Relaxed structures from a DFT study of the reaction SiHCl3* → SiHCl2* + Cl* on Si-terminated Mo3Si(110) precovered with 7.4 Br per nm²

They can include metastable forms and reference structures, such as a clean host or a free molecule. Learned potentials proposed many of the starting structures, and made any amorphous part.

A slab (Br10Mo48Si24), relaxed in rev-vdW-DF2 with the first 32 atoms held:
82
Lattice="11.9807 0 0 -3.9936 11.2955 0 0 0 27.5" pbc="T T F"
Si 5.99 0 6
Si 9.984 1.412 6
Si 1.997 2.824 6
Si 5.99 4.236 6
Si -1.997 5.648 6
Si 1.997 7.06 6
Si 5.99 8.472 6
Si -1.997 9.884 6
Mo 0.499 0.706 6.865
Mo 3.494 0.706 6.865
Mo -0.499 3.53 6.865
Mo 8.486 3.53 6.865
Mo 4.493 6.354 6.865
Mo 7.488 6.354 6.865
Mo 0.499 9.178 6.865
Mo 3.494 9.178 6.865
Mo 7.987 0.706 7.729
Mo 5.99 2.118 7.729
Mo 3.994 3.53 7.729
Mo 1.997 4.942 7.729
Mo 0 6.354 7.729
Mo -1.997 7.766 7.729
Mo 7.987 9.178 7.729
Mo 5.99 10.589 7.729
Mo 1.498 2.118 8.594
Mo 10.483 2.118 8.594
Mo 6.489 4.942 8.594
Mo 9.485 4.942 8.594
Mo 2.496 7.766 8.594
Mo 5.491 7.766 8.594
Mo -1.498 10.589 8.594
Mo 1.498 10.589 8.594
Si 3.994 1.418 9.424
Si 7.991 2.821 9.419
Si 3.987 5.642 9.421
Si 7.979 7.083 9.414
Si -0.003 8.473 9.427
Si 7.982 11.291 9.424
Si 0.019 4.24 9.453
Si 4.01 9.888 9.459
Mo 6.574 0.76 10.314
Mo 5.412 3.447 10.336
Mo -1.426 6.418 10.296
Mo -2.568 9.087 10.344
Mo 9.433 0.621 10.39
Mo 2.553 3.618 10.352
Mo 1.459 6.302 10.355
Mo 6.53 9.284 10.357
Mo 1.995 0.7 11.123
Mo -0.019 2.101 11.117
Mo 9.996 3.532 11.113
Mo 8.01 4.96 11.066
Mo 5.984 6.345 11.078
Mo 0.002 10.58 11.075
Mo 3.976 7.761 11.166
Mo 2 9.172 11.156
Mo 7.626 2.265 12.01
Mo 4.329 1.934 12.075
Mo 0.409 4.857 12.119
Mo 3.657 5.156 12.139
Mo 8.375 7.52 12.058
Mo -0.387 7.875 12.062
Mo 7.649 10.815 12.156
Mo 4.358 10.402 12.295
Si 5.997 0.005 12.672
Si 2.017 2.807 12.685
Si 6.007 4.276 12.653
Si -1.927 5.697 12.678
Si 5.969 8.457 12.672
Si -1.972 9.883 12.664
Si 9.987 1.495 12.842
Si 1.958 7.063 12.874
Br 7.256 3.459 14.446
Br 7.144 7.558 14.518
Br 4.853 0.904 14.559
Br 0.984 3.785 14.566
Br -0.97 8.877 14.552
Br 4.174 5.023 14.653
Br 8.097 10.848 14.656
Br 4.353 10.328 14.806
Br 10.067 2.08 15.079
Br 2.086 7.569 15.113
